When zinc-blende AlAs (+3% uniaxial deformation along [110], cell otherwise fixed) is calculated with CHGNet 0.3.0 (machine-learned potential), the ΔE vs. the undeformed cell is 5.486 meV/atom and the longitudinal stress in uniaxial tension (+) or compression (−) is 2.248 GPa. When tetragonal NbTaAu2Ag4S8 (No. 115) (under biaxial strain of -1% in the (001) plane) is calculated with DFT-r2SCAN, the minimum optical phonon frequency ω_min at the Γ point (imaginary modes negative) is 12.79 cm^-1. We ran rVV10 on triclinic Ti2Hf2Se5S3 (No. 1) and found that its incompressibility is 37 GPa. When orthorhombic CaCs2Se2 (No. 72) is calculated with DFT (LDA), the calculated Eg^dir is 2.297 eV. We ran DFT-r2SCAN on In6P3SbAs2 (C2/m) and found that its average DOS within approximately ±0.4 eV of the Fermi level is 0.437 states/eV per atom, its arithmetic mean of the Voigt and Reuss shear moduli is 32.01 GPa, its E_Hill is 83.78 GPa, its largest normal-mode wavenumber at the simulation cell's Brillouin-zone center is 264.5 cm^-1, its Hill-averaged Poisson ratio is 0.309 and its isotropic aggregate VP is 4.246 km/s. When SrYAu2Cu2 (P-3m1) is calculated with WC (remark: doubtful: it includes the strain energy of another functional's geometry), the heat of formation is -0.52 eV per atom. We ran DFT (LDA) on cubic InPdPtSc (No. 216) and found that its minimum optical phonon frequency ω_min at the Γ point (imaginary modes negative) is 88.64 cm^-1. We ran DFT-r2SCAN on Ca2NiPtN (P4/mmm) and found that its average DOS within approximately ±0.2 eV of the Fermi level is 0.378 states/eV per atom, its arithmetic mean of the Voigt and Reuss shear moduli is 50.58 GPa, its E_Hill is 128.8 GPa, its elastic stiffness c11 is 153.8 GPa, its elastic stiffness c12 is 40.45 GPa and its elastic stiffness c13 is 48.85 GPa. We ran DFT-HSE06 on rhombohedral Cd4STe3 (No. 160) and found that its calculated Eg^dir is 1.057 eV. We ran DFT-PBEsol on monoclinic NbLaBa2O6 (No. 12) (remark: without LO-TO splitting) and found that its top zone-centre optical mode is 752 cm^-1. When TiNbF6 (Fm-3m) is calculated with WC, the mean atomic volume is 16.2 Å^3/atom. When monoclinic Al3Ag (No. 11) is calculated with DFT-r2SCAN, the room-temperature resistivity is 6.7 micro-ohm cm.